Calculated properties

Calculations on Rb$_{2}$GeCl$_{5}$F (I4mm, No. 107) with r²SCAN+SOC yield a spin-splitting energy ΔE (VB) of 0.00 meV and a conduction-band spin splitting Δ$_{c}$ of 0.00 meV.
With r²SCAN+SOC, we obtain for Tl$_{3}$IBrF (P2$_{1}$/m, No. 11) a spin-splitting energy ΔE (VB) of 0.00 meV, a valence-band spin-splitting constant of 0.00 eV Å, a conduction-band spin splitting Δ$_{c}$ of 0.00 meV and a CB spin-splitting coefficient α of 0.00 eV Å.
With r²SCAN+SOC, we obtain for C10H12I8N2Te (C2/c) a spin-splitting energy ΔE (VB) of 0.00 meV, a valence-band spin-splitting constant of 0.00 eV Å, a conduction-band spin splitting Δ$_{c}$ of 0.00 meV and a CB spin-splitting coefficient α of 0.00 eV Å.
With r²SCAN+SOC, we obtain for Cu2Ga2SeS3 (C2) a spin-splitting energy ΔE (VB) of 1 meV, a valence-band spin-splitting constant of 0.08 eV Å, a conduction-band spin splitting Δ$_{c}$ of 1 meV and a CB spin-splitting coefficient α of 0.13 eV Å.
Calculations on Sn2SF2 (C2/m) with r²SCAN+SOC yield a spin-splitting energy ΔE (VB) of 0.00 meV, a valence-band spin-splitting constant of 0.00 eV Å, a conduction-band spin splitting Δ$_{c}$ of 0.00 meV and a CB spin-splitting coefficient α of 0.00 eV Å.
With r²SCAN+SOC, we obtain for FrK(ClO4)2 (R-3m) a spin-splitting energy ΔE (VB) of 0.00 meV, a valence-band spin-splitting constant of 0.00 eV Å, a conduction-band spin splitting Δ$_{c}$ of 0.00 meV and a CB spin-splitting coefficient α of 0.00 eV Å.
With r²SCAN+SOC, we obtain for Ac$_{2}$Ce$_{2}$O$_{7}$ (Fd$\bar{3}$m, No. 227) a spin-splitting energy ΔE (VB) of 0.00 meV, a valence-band spin-splitting constant of 0.00 eV Å, a conduction-band spin splitting Δ$_{c}$ of 0.00 meV and a CB spin-splitting coefficient α of 0.00 eV Å.
Calculations on BiCaS$_{2}$F (P4/nmm, No. 129) with r²SCAN+SOC yield a spin-splitting energy ΔE (VB) of 0.00 meV, a valence-band spin-splitting constant of 0.00 eV Å, a conduction-band spin splitting Δ$_{c}$ of 0.00 meV and a CB spin-splitting coefficient α of 0.00 eV Å.
With r²SCAN+SOC, we obtain for C$_{4}$H$_{9}$N$_{4}$Sb (P$\bar{1}$, No. 2) a spin-splitting energy ΔE (VB) of 0.00 meV, a valence-band spin-splitting constant of 0.00 eV Å, a conduction-band spin splitting Δ$_{c}$ of 0.00 meV and a CB spin-splitting coefficient α of 0.00 eV Å.
Calculations on InRbCs$_{2}$As$_{2}$ (Ibam, No. 72) with r²SCAN+SOC yield a spin-splitting energy ΔE (VB) of 0.00 meV, a valence-band spin-splitting constant of 0.00 eV Å, a conduction-band spin splitting Δ$_{c}$ of 0.00 meV and a CB spin-splitting coefficient α of 0.00 eV Å.
Calculations on KSb(PO4)2 (R-3) with r²SCAN+SOC yield a spin-splitting energy ΔE (VB) of 0.00 meV, a valence-band spin-splitting constant of 0.00 eV Å, a conduction-band spin splitting Δ$_{c}$ of 0.00 meV and a CB spin-splitting coefficient α of 0.00 eV Å.
With r²SCAN+SOC, we obtain for C$_{14}$H$_{12}$N$_{2}$O$_{4}$ (P$\bar{1}$, No. 2) a spin-splitting energy ΔE (VB) of 0.00 meV, a valence-band spin-splitting constant of 0.00 eV Å, a conduction-band spin splitting Δ$_{c}$ of 0.00 meV and a CB spin-splitting coefficient α of 0.00 eV Å.
With r²SCAN+SOC, we obtain for SrHfP$_{2}$O$_{8}$ (C2/m, No. 12) a spin-splitting energy ΔE (VB) of 0.00 meV, a valence-band spin-splitting constant of 0.00 eV Å, a conduction-band spin splitting Δ$_{c}$ of 0.00 meV and a CB spin-splitting coefficient α of 0.00 eV Å.
Calculations on Th$_{2}$N$_{2}$Se (P$\bar{3}$m1, No. 164) with r²SCAN+SOC yield a spin-splitting energy ΔE (VB) of 0.00 meV, a valence-band spin-splitting constant of 0.00 eV Å, a conduction-band spin splitting Δ$_{c}$ of 0.00 meV and a CB spin-splitting coefficient α of 0.00 eV Å.
Calculations on BaCaBi4O8 (R3m) with r²SCAN+SOC yield a spin-splitting energy ΔE (VB) of 3 meV, a conduction-band spin splitting Δ$_{c}$ of 66 meV and a CB spin-splitting coefficient α of 0.67 eV Å.
With r²SCAN+SOC, we obtain for orthorhombic PbCl$_{2}$ a spin-splitting energy ΔE (VB) of 0.00 meV, a valence-band spin-splitting constant of 0.00 eV Å, a conduction-band spin splitting Δ$_{c}$ of 0.00 meV and a CB spin-splitting coefficient α of 0.00 eV Å.
Calculations on AlSrRbF$_{6}$ (Imma, No. 74) with r²SCAN+SOC yield a spin-splitting energy ΔE (VB) of 0.00 meV, a valence-band spin-splitting constant of 0.00 eV Å, a conduction-band spin splitting Δ$_{c}$ of 0.00 meV and a CB spin-splitting coefficient α of 0.00 eV Å.
Calculations on YCa$_{2}$KBr$_{8}$ (P2/m, No. 10) with r²SCAN+SOC yield a spin-splitting energy ΔE (VB) of 0.00 meV, a valence-band spin-splitting constant of 0.00 eV Å, a conduction-band spin splitting Δ$_{c}$ of 0.00 meV and a CB spin-splitting coefficient α of 0.00 eV Å.
With r²SCAN+SOC, we obtain for MgTiN2 (Pnma) a spin-splitting energy ΔE (VB) of 0.00 meV, a valence-band spin-splitting constant of 0.00 eV Å, a conduction-band spin splitting Δ$_{c}$ of 0.00 meV and a CB spin-splitting coefficient α of 0.00 eV Å.
With r²SCAN+SOC, we obtain for SiO2 (P1) a spin-splitting energy ΔE (VB) of 2 meV and a conduction-band spin splitting Δ$_{c}$ of 0.00 meV.
With r²SCAN+SOC, we obtain for In$_{4}$Ba$_{5}$Te$_{4}$S$_{7}$ (Imm2, No. 44) a spin-splitting energy ΔE (VB) of 44 meV, a valence-band spin-splitting constant of 0.44 eV Å, a conduction-band spin splitting Δ$_{c}$ of 0.00 meV and a CB spin-splitting coefficient α of 0.18 eV Å.
With r²SCAN+SOC, we obtain for C$_{18}$H$_{10}$ClN$_{3}$O$_{3}$ (P$\bar{1}$, No. 2) a spin-splitting energy ΔE (VB) of 0.00 meV, a valence-band spin-splitting constant of 0.00 eV Å, a conduction-band spin splitting Δ$_{c}$ of 0.00 meV and a CB spin-splitting coefficient α of 0.00 eV Å.
With r²SCAN+SOC, we obtain for Rb$_{2}$MoO$_{8}$ (P2$_{1}$/c, No. 14) a spin-splitting energy ΔE (VB) of 0.00 meV, a valence-band spin-splitting constant of 0.00 eV Å, a conduction-band spin splitting Δ$_{c}$ of 0.00 meV and a CB spin-splitting coefficient α of 0.00 eV Å.
Calculations on UHg$_{3}$Ag$_{2}$S$_{6}$ (C2/m, No. 12) with r²SCAN+SOC yield a spin-splitting energy ΔE (VB) of 0.00 meV, a valence-band spin-splitting constant of 0.00 eV Å, a conduction-band spin splitting Δ$_{c}$ of 0.00 meV and a CB spin-splitting coefficient α of 0.00 eV Å.
With r²SCAN+SOC, we obtain for K3Na3CdCl8 (R-3m) a spin-splitting energy ΔE (VB) of 0.00 meV, a valence-band spin-splitting constant of 0.00 eV Å, a conduction-band spin splitting Δ$_{c}$ of 0.00 meV and a CB spin-splitting coefficient α of 0.00 eV Å.
Calculations on monoclinic CaTi(PO4)2 (C2/m) with r²SCAN+SOC yield a spin-splitting energy ΔE (VB) of 0.00 meV, a valence-band spin-splitting constant of 0.00 eV Å, a conduction-band spin splitting Δ$_{c}$ of 0.00 meV and a CB spin-splitting coefficient α of 0.00 eV Å.
Calculations on SrWO4 (P4/nbm) with r²SCAN+SOC yield a spin-splitting energy ΔE (VB) of 0.00 meV, a valence-band spin-splitting constant of 0.00 eV Å, a conduction-band spin splitting Δ$_{c}$ of 0.00 meV and a CB spin-splitting coefficient α of 0.00 eV Å.
Calculations on WZnSrBaO$_{6}$ (F$\bar{4}$3m, No. 216) with r²SCAN+SOC yield a spin-splitting energy ΔE (VB) of 0.00 meV and a conduction-band spin splitting Δ$_{c}$ of 0.00 meV.
Calculations on Cs2AuIF8 (Immm) with r²SCAN+SOC yield a spin-splitting energy ΔE (VB) of 0.00 meV, a valence-band spin-splitting constant of 0.00 eV Å, a conduction-band spin splitting Δ$_{c}$ of 0.00 meV and a CB spin-splitting coefficient α of 0.00 eV Å.
Calculations on C14H7NaO8 (P-1) with r²SCAN+SOC yield a spin-splitting energy ΔE (VB) of 0.00 meV, a valence-band spin-splitting constant of 0.00 eV Å, a conduction-band spin splitting Δ$_{c}$ of 0.00 meV and a CB spin-splitting coefficient α of 0.00 eV Å.
Calculations on PtAgKF$_{6}$ (P$\bar{3}$1c, No. 163) with r²SCAN+SOC yield a spin-splitting energy ΔE (VB) of 0.00 meV, a valence-band spin-splitting constant of 0.00 eV Å, a conduction-band spin splitting Δ$_{c}$ of 0.00 meV and a CB spin-splitting coefficient α of 0.00 eV Å.
With r²SCAN+SOC, we obtain for LiAt·H$_{2}$O (Pmma, No. 51) a spin-splitting energy ΔE (VB) of 0.00 meV, a valence-band spin-splitting constant of 0.00 eV Å, a conduction-band spin splitting Δ$_{c}$ of 0.00 meV and a CB spin-splitting coefficient α of 0.00 eV Å.